Calculated properties

crystal & symmetry & case & functional & remark & surface energy per unit area [J/m^2] \\
\hline
Zr₄CrZn₃(110) slab & #123 & 9.3 Å thin film & MACE-MPA-0 (machine-learned potential) & - & 1.62 \\
B₃N₂As(100) slab & #119 & 5.7 Å thin film & PET-MAD-S 1.6+D3(BJ) (machine-learned potential) & - & 0.83 \\
Ta₅W₆Mo(001) slab & #71 & 6.8 Å thin film & EAM (force field) & - & 2.26 \\
NaCl-type ThC(001) slab & - & 7.9 Å thin film & r2SCAN & - & 0.96 \\
Sc₃Se₂S(001) slab & #71 & 17.1 Å thin film & LDA & doubtful: it includes the strain energy of another functional's geometry & 0.93 \\
C14 Be₂Re(10-10) slab & - & 11.3 Å thin film & PBEsol+SOC & doubtful: it includes the strain energy of another functional's geometry & 3.95 \\
CdSnAsSb(11-20) slab & #160 & 8.9 Å thin film & PBEsol & - & 0.48 \\
RhTaO₄(001) slab & #13 & 5.1 Å thin film & BEEF-vdW & doubtful: it includes the strain energy of another functional's geometry & 1.40 \\
B₄P₂AsSb(11-20) slab & #160 & 5.1 Å thin film & PBEsol & - & 1.54 \\
TaIr3 & R-3m & (0001) surface, 17.8 Å film & HSE06 & doubtful: it includes the strain energy of another functional's geometry & 3.04 \\
Ba₂Sr₆Au(111) slab & #225 & 7.0 Å thin film & PET-OMat-S (machine-learned potential) & - & 0.19 \\
RbCaCl₃(101) slab & #127 & 8.7 Å thin film & LDA & doubtful: it includes the strain energy of another functional's geometry & 0.38 \\
PtNi₄Cu₄(100) slab & #139 & 7.6 Å thin film & EAM (force field) & - & 2.04 \\
NaBeP & P63/mmc & (11-20) surface, 5.5 Å film & PET-MAD-S 1.6 (machine-learned potential) & - & 1.06 \\
BaMg₂Ga₆(100) slab & #71 & 6.5 Å thin film & r2SCAN & - & 0.82 \\
Cd₂SeTe(010) slab & #31 & 8.9 Å thin film & BLYP & - & 0.16 \\